Calculated properties

compound	symmetry	method	computed smallest direct gap [eV]
Ga2TeS	P63mc	HSE06+D3	1.460